Computed values

crystal; symmetry; case; method; remark; result; experimental value
Bi2Sb2Se3Te3; R3m; -; rVV10; -; "length of lattice vector a 4.307 Å; unit-cell parameter c 59.75 Å"; -
Ag3AsO4; P-43n; Sn incorporated on the As sublattice, 1-in-4 replacement; PET-MAD-S 1.6 (machine-learned potential); -; substitution energy E_sub 1.04 eV; -
(1 0 0) In2SeS surface; Pmn21; 4.1 Å thin film; PET-OMat-S (machine-learned potential); -; surface energy γ 0.20 J m⁻²; -
SnGe2STe2; Cm; (010) surface, 4.2 Å film; DFT-LDA; doubtful: it includes the strain energy of another functional's geometry; surface energy γ 0.35 J m⁻²; -
MgZn3O4; Pm-3m; -; GGA-PBEsol; -; "highest Gamma-point phonon wavenumber of the calculated cell 471.8 cm-1; alloy formation enthalpy from the Fm-3m parent compounds ZnO and MgO -6.603 meV atom⁻¹"; -
In3Ga3S2Se4; Cm; -; PBE+D3(BJ); -; electron band mass 0.11 m_0; -
1T-TiS2; -; neutral native Ti interstitial, biaxial ε_∥ = +1.5% on (0001), 27 atoms/cell; DFT-LDA; -; density of electronic states g(E) within roughly 0.4 eV on either side of the Fermi level 0.428 states/eV per atom; -
Sn2GeC3N8; Pm; -; GGA-PBE; -; electron band mass 0.23 m_0; -
(1 1 1) ThTl3 surface; Pm-3m; 5.5 Å thin film; r²SCAN; -; density of electronic states g(E) within roughly 0.2 eV on either side of the Fermi level 0.992 states/eV per atom; -
GeSiN2O; Cm; neutral vacancy on the Ge sublattice, biaxially strained by -2.25% in the (100) plane (ordered-cell indices), supercell of 30 atoms; HSE06@PBE; -; "calculated width of the largest electronic gap close to E_F 2.285 eV; calculated energy gap between occupied and unoccupied states 1.690 eV; total spin moment per cell 4 Bohr magnetons; largest single-site spin moment (m_max) 0.355 Bohr magnetons"; -
Ge2Sb2Se5; Cm; -; GGA-PBEsol; -; calculated bandgap 0.00 eV; -
YB2; -; (11-20)-oriented film, ~12 Å thick; GGA-PBEsol; -; calculated bandgap 0.00 eV; -
CuCrO2; C2/m; Sc substituting for Cr, 1 in 8; r²SCAN; -; "calculated width of the largest electronic gap close to E_F 1.862 eV; calculated energy gap between occupied and unoccupied states 1.862 eV"; undoped CuCrO2 (R-3m): band gap = 3.2 eV
GaAlNP; P3m1; Pb incorporated on the Al sublattice (3-fold site), 1-in-8 replacement; r2SCAN+rVV10; doubtful; "total spin moment per cell 0.260 Bohr magnetons; largest single-site spin moment (m_max) 0.041 Bohr magnetons"; -
NiClI; R3m; -; PET-OMat-S+D3(BJ) (machine-learned potential); -; "c44 11.96 GPa; polycrystalline Poisson's ratio ν (Hill average) 0.286"; -
PdNi; P-3m1; -; DFT-LDA; -; net magnetization 0.49 Bohr magnetons per atom; -
SnSiO4; Cmmm; -; r²SCAN; -; volume per atom 9.9 Å3/atom; -
ZrAs2S6; P42/m; -; PET-OMAD-S (machine-learned potential); -; volume per atom 27.0 Å3/atom; -
RuIrCu6Al8; Cmmm; Ni incorporated on the Cu sublattice (next to 8 Al and 6 Cu), 16.7% Ni doping; revPBE; -; density of electronic states g(E) within roughly 0.4 eV on either side of the Fermi level 0.218 states/eV per atom; -
K2NaCl3; P-3m1; neutral vacancy on the Cl sublattice (next to 3 K and 3 Na), -1.2% biaxial strain in the (0001) plane (cubic {111}), 24-atom supercell, referenced to the pure elements; SevenNet-l3i5 (machine-learned potential); -; E_f 2.62 eV; -
YScN2; P4/mmm; -; r²SCAN; doubtful: it includes the strain energy of another functional's geometry; ΔE_f -2.03 eV atom⁻¹; -
Mg3Ag; Immm; -; GGA-PBE; -; "mass density 3.679 g/cm³; mean nearest-neighbour distance 2.863 Å; length of lattice vector a 3.442 Å; unit cell dimension b 4.863 Å; unit-cell parameter c 9.749 Å; average distance from Mg to its 12 nearest neighbors 3.129 Å"; -
In2PAs; P-4m2; neutral vacancy on the As sublattice, supercell of 32 atoms; DFT-LDA; -; "mean outward displacement of first-shell atoms from the defect site -0.357 Å; largest displacement of a host atom 0.477 Å"; -
SiGe; P-3m1; neutral antisite Ge on the Si sublattice, Si-rich limit, 36-atom supercell; DFT-LDA; doubtful: it includes the strain energy of another functional's geometry; E_f -0.16 eV; -